Calculated properties

crystal, space group, case, method, remark, result, experiment
ordered In0.4Al0.6P0.4As0.6, #5, -, HSE06, -, calculated smallest valence-to-conduction band gap at the same k-point 2.187 eV, -
(1 0 0) AlCuPt2 surface, #139, 6.0 Å thick film, HSE06, -, mean density of states in a window of roughly ±0.2 eV centred on E_F 0.241 states/eV per atom, -
trirutile WCr2O6, -, "neutral tungsten antisite on the chromium site (W_{Cr}), cell size N_atoms = 36", HSEsol, not the ground state, calculated widest band gap in the vicinity of the Fermi level 0.495 eV; calculated HOMO-LUMO gap 0.495 eV; net magnetic moment of the simulation cell (spin only) 20 μ_B; maximum spin magnetic moment on a single atom 2.879 μ_B, -
ordered In0.5Ga0.5N, #7, "oxygen replacing nitrogen (O_{N}) (site 3 of 4), site fraction 1/16", MACE-MPA-0 (machine-learned potential), -, energy of substitution -2.4 eV, -
Al4Ga3As6Sb, #44, "neutral gallium monovacancy (V_{Ga}) (site 2 of 3), 28-site supercell, all Δμ = 0 relative to the elemental phases", SevenNet-0 (machine-learned potential), -, ΔE_f 2.4 eV, -
Re2Hf, #194, -, AM05, -, calculated energy band gap 0.0 eV, "band gap = 0 eV (C14, a metal, no gap)"
AlBN2, #115, "neutral aluminum monovacancy (V_{Al}), cell size N_atoms = 32", r²SCAN, "doubtful: the moment doesn't fit the electron count, so bands are partly filled on this k-mesh", calculated widest band gap in the vicinity of the Fermi level 2.234 eV; calculated HOMO-LUMO gap 0.000 eV, -
YScInN3, P4/nmm, "neutral N vacancy (next to 1 In and 5 Y), 48-atom cell, from the pure elements", r²SCAN+D3(BJ)-ATM, doubtful, ΔE_f 3.4 eV, -
monoclinic hafnium molybdate, #15, "vanadium replacing molybdenum, site fraction 1/8", AM05, doubtful, calculated widest band gap in the vicinity of the Fermi level 2.591 eV, -
tetragonal magnesium orthotitanate, -, -, r²SCAN, -, E_f -3.2 eV atom⁻¹, Mg2TiO4 (Fd-3m): formation enthalpy = -2165 kJ/mol (298 K)
TiMn2CoO6, #146, "magnesium replacing manganese (Mg_{Mn}) (site 1 of 2), site fraction 1/8", r²SCAN, -, calculated widest band gap in the vicinity of the Fermi level 0.205 eV; calculated HOMO-LUMO gap 0.205 eV, -
NbTi2Sb, -, "(110) surface slab, about 10 Å thick, orientation given in the ordered crystal's axes, with arsenic in place of the outermost antimony", HSE06, -, calculated energy band gap 0.0 eV, -